Calculations on S on the Si site at the coincidence interface between tetragonal MoSi2(110) and Ta-terminated TaN(0001) in the WC structure (1 solute per 0.71 nm², 4:9 surface unit cell match, twist angle 0.1°, TaN strain 2.8% and 2.5%) with DFT (r2SCAN) (remark: not checked against measurements; an idealized interface, with no sites tried inside the TaN; the host has moments that may be an artifact; the conductor would break within itself first) yield a free-surface segregation energy (substitutional, bulk MoSi2 reference, solute on the MoSi2 fracture face, negative = binding) of -2.59 eV. With DFT (r2SCAN), we obtain for Ti substituting for Si at the coincidence interface of tetragonal MoSi2(110) with Ti-terminated TiN(111) (1 solute per 0.71 nm², 4:9 surface unit cell match, twist angle 0.1°, TiN strain 0.9% and 0.6%) (remark: not checked against measurements; an idealized interface, with no sites tried inside the TiN; the conductor would break within itself first) a free-surface segregation energy (substitutional, bulk MoSi2 reference, solute on the MoSi2 fracture face, negative = binding) of -1.48 eV.